DFT results

[PBEsol] BaPd₂Sb₂, thin (100)-oriented layer, ~7 Å thick: density of states within about 0.2 eV of the Fermi level = 0.703 states/eV per atom
[rev-vdW-DF2] LaPtAlSi2 (I4mm), (100) surface, 10.9 Å film: density of states within about 0.2 eV of the Fermi level = 0.370 states/eV per atom
[r2SCAN] Ca₂Zn₃Ge (Pmc2₁, No. 26), (110) surface, 7.6-Å-thick slab: density of states within about 0.2 eV of the Fermi level = 0.568 states/eV per atom
[HSE06] magnesium germanide (P6̄2m, No. 189), (101̄0) surface, 18.5-Å-thick slab: density of states within about 0.2 eV of the Fermi level = 0.144 states/eV per atom
[r2SCAN+SOC] CaAgGe₂ (Pnma, No. 62), (001) surface, 11.1-Å-thick slab: density of states within about 0.2 eV of the Fermi level = 0.264 states/eV per atom
[HSE06] Nb₂W₈Mo (C2/m, No. 12), (100) surface, 15.6-Å-thick slab: density of states within about 0.2 eV of the Fermi level = 0.457 states/eV per atom
[HISS] HfTaCN (R3̄m, No. 166): density of states within about 0.2 eV of the Fermi level = 0.231 states/eV per atom
[r2SCAN] CoGa₂ (Cmcm, No. 63), (010) surface, 12.6-Å-thick slab: density of states within about 0.2 eV of the Fermi level = 0.385 states/eV per atom